First-principles data

We ran r2SCAN+rVV10 on a P substitutional on Zn (PZn) in copper zinc tin sulphide (Cu₂ZnSnS₄) in I-4 (sublattice concentration 1/4) and found that its substitution energy E_sub is 3.8 eV. We ran BEEF-vdW on a Hg substitutional on Au (HgAu) (12-fold site) in Au₇Cu₂ in P-62m (sublattice concentration 1/21) and found that its substitution energy E_sub is 0.4 eV. We ran DFT-r2SCAN on Fe substituting for Cu in RuCo2Cu in P4/mmm (1 in 8) (remark: doubtful: it includes the strain energy of another functional's geometry) and found that its substitution energy E_sub is 0.6 eV. We ran SevenNet-0 (machine-learned potential) on a Sr substitutional on Ba (SrBa) in ordered BaMg₀.₅Zn₁.₅Si₂ in P-4m2 (sublattice concentration 1/8) and found that its substitution energy E_sub is 0.0 eV. When a Zn substitutional on Co (ZnCo) in Mn₂CoIn in F-43m (sublattice concentration 1/8) is calculated with MACE-MPA-0 (machine-learned potential), the substitution energy E_sub is 0.3 eV. When an In substitutional on Ag (InAg) in BaLa₃Ag₄ in P4/mmm (sublattice concentration 1/16) is calculated with r2SCAN+SOC (remark: doubtful: it includes the strain energy of another functional's geometry), the substitution energy E_sub is -0.8 eV. We ran MS1 on a N substitutional on C (NC) in LuB₂C in Pbam (sublattice concentration 1/8) (remark: doubtful: it includes the strain energy of another functional's geometry) and found that its substitution energy E_sub is -0.6 eV. We ran SevenNet-l3i5 (machine-learned potential) on a Sb substitutional on Ir (SbIr) in Ca₂IrCuN in P4/mmm (sublattice concentration 1/6) and found that its substitution energy E_sub is 0.3 eV.